Computed values

With r2SCAN+SOC, we obtain for tetragonal Al8Ru2Ni3Rh3 (P4/mmm, tetragonal) ((001)-plane biaxial strain: +0.5%) a density of states within about 0.4 eV of the Fermi level of 0.330 states/eV per atom, an energy relative to the unstrained cell of 0.735 meV/atom and a mean in-plane stress, positive in tension of 1.700 GPa.
Calculations on orthorhombic CrIn2TeO8 (Cmmm, orthorhombic) with PBEsol+DMFT yield a theoretical band gap of 0.00 eV.
Calculations on orthorhombic Ag2KPSe4 (I222, orthorhombic) (same cell size and shape as KAu2PSe4) with HSE06 yield a theoretical smallest direct gap of 2.107 eV and a hole mass (harmonic mean over directions) of 0.518 m_e.
Calculations on rhombohedral CdCN2 (R-3m, rhombohedral) with vdW-DF-cx (remark: doubtful) yield a hole mass (harmonic mean over directions) of 0.689 m_e.
Calculations on SrSnO3 (P4/mbm) (on the lattice of CaSnO3) with HSE06+BSE yield a reflectance at 589 nm of 11.17 % and a refractive index at 589 nm of 2.004.
With HSE06, we obtain for rhombohedral CuSiNS (R3m, rhombohedral) (remark: doubtful: it includes the strain energy of another functional's geometry) a formation energy of 0.55 eV per atom.
Calculations on MgAg2GeS4 (I-42m) with rSCAN yield a theoretical smallest direct gap of 1.306 eV.
With sX-LDA, we obtain for C12H8O4S4 (C2221) (-1.2% biaxial strain in the (001) plane) a theoretical band gap of 1.93 eV.
Calculations on cubic SnTiBa2O6 (Fm-3m, cubic) with r²SCAN (remark: doubtful) yield a mean electron effective mass of 3.15 electron masses.
Calculations on COSe (R3m) with SevenNet-l3i5+D3(BJ) (machine-learned potential) (remark: without LO-TO splitting) yield a highest zone-center phonon frequency of 2068 cm⁻¹.
Calculations on rhombohedral InLaS2 (R-3m, rhombohedral) (at p = 1 GPa) with HSE06 yield a volume of 28.4 Å³ per atom.
With r²SCAN, we obtain for rhombohedral MgGeO3 (R3, rhombohedral) ((0001)-plane biaxial strain: -3.6%) a mean electron effective mass of 0.36 electron masses.
With PET-OMat-S (machine-learned potential), we obtain for orthorhombic Au5Hf (Cmmm, orthorhombic) (remark: without LO-TO splitting) a highest zone-center phonon frequency of 129 cm⁻¹.
Calculations on tetragonal ZnIr3V2 (P4/mmm, tetragonal) (at p = 3 GPa) with r²SCAN yield a lattice constant a of 2.801 Å, a lattice constant c of 10.40 Å, a density of 15.14 g/cm³, a mean distance to the nearest neighbour of 2.597 Å, a shortest distance from Ir to its first shell of neighbours of 2.563 Å and a longest distance from Ir to its first shell of neighbours of 2.801 Å.
Calculations on orthorhombic Fe5Mn4Si3 (Imm2, orthorhombic) with HSE06 yield a net magnetic moment of 2.32 μB per atom.
Calculations on tetragonal Ni5Mn4 (I4/mmm, tetragonal) ((001)-plane biaxial strain: +3%) with GGA-PBEsol (remark: not the ground state) yield a volume of 11.4 Å³ per atom.
With r²SCAN, we obtain for trigonal ZnMg5Se3Te3 (P3m1, trigonal) (ε_biax = +1.5% in the (11-20) plane, all other strains zero) a hole mass (harmonic mean over directions) of 0.402 m_e, an energy relative to the unstrained cell of 3.956 meV/atom and a mean in-plane stress, positive in tension of 1.449 GPa.
Calculations on monoclinic SnPbLi2S2Se2 (P2, monoclinic) ((001)-plane biaxial strain: -0.75%) with HSE06 yield a lattice constant a of 6.761 Å, a lattice constant b of 6.820 Å, a lattice constant c of 8.284 Å, a density of 4.885 g/cm³, a mean distance to the nearest neighbour of 2.503 Å and a shortest distance from S to its first shell of neighbours of 2.387 Å.
Calculations on triclinic ordered Cd0.5Hg0.5GeP1.5As0.5 (P1, triclinic) with PET-OMat-S (machine-learned potential) yield a volume of 24.0 Å³ per atom.
With PET-MAD-S 1.6 (machine-learned potential), we obtain for hexagonal HfBe2 (P6/mmm, hexagonal) a volume of 13.1 Å³ per atom.
With HSE03, we obtain for cubic CoAu7 (Fm-3m, cubic) (remark: not the ground state; doubtful) a shear modulus (Hill average) of 29.73 GPa, a Young's modulus (Hill average) of 83.45 GPa, a Poisson's ratio (Hill average) of 0.403, a longitudinal speed of sound in a polycrystal of 3.248 km/s, a transverse speed of sound in a polycrystal of 1.307 km/s and an elastic Debye temperature of 170.9 K.
Calculations on monoclinic ordered Hf0.5Zr0.5Mo2O8 (C2, monoclinic) ((001)-plane biaxial strain: -0.5%) with vdW-DF2 (remark: doubtful) yield a hole mass (harmonic mean over directions) of 2.158 m_e.
With r2SCAN+D3(BJ), we obtain for monoclinic C8H18N2Te4 (C2/m, monoclinic) a lattice constant a of 15.95 Å, a lattice constant b of 7.488 Å, a lattice constant c of 7.424 Å, a density of 2.449 g/cm³, a mean distance to the nearest neighbour of 1.229 Å and a β of the conventional cell of 93.30 °.
Calculations on trigonal AuCu2Te6 (P-31m, trigonal) with HSE06 yield a lowest optical phonon at the zone centre (negative if imaginary) of -48.78 cm⁻¹.
Calculations on rhombohedral MoW4Ta2 (R-3m, rhombohedral) with PET-OMat-S (machine-learned potential) (remark: without LO-TO splitting) yield a highest zone-center phonon frequency of 227 cm⁻¹.
Calculations on monoclinic C4O6 (P2_1/c, monoclinic) with HSE06+D3(BJ) yield a theoretical band gap of 4.94 eV.
With optB88-vdW, we obtain for cubic ordered NbVRuAl0.75Ga0.25 (P-43m, cubic) a net magnetic moment of 0.71 μB per atom.
With MACE-MPA-0 (machine-learned potential), we obtain for Zr3Pd2Ni2P4 (Pm) a formation energy of -1.00 eV per atom.
With GGA-PBEsol, we obtain for tetragonal In4PdSc5 (P4/mmm, tetragonal) a volume of 20.9 Å³ per atom.
Calculations on monoclinic ordered Si0.75Ge0.25C (Cm, monoclinic) (Cm-ordered, unlike-pair fraction 42%) with WC (remark: doubtful: it includes the strain energy of another functional's geometry) yield a formation energy of -0.09 eV per atom.
With LDA, we obtain for Hf4Ru3Zn (P4/mmm) (on the lattice of Hf4Fe3Zn) a theoretical band gap of 0.00 eV.
Calculations on Ni3P2 (P4/mbm) (at 6 GPa) with mBEEF yield a density of states within about 0.2 eV of the Fermi level of 0.246 states/eV per atom.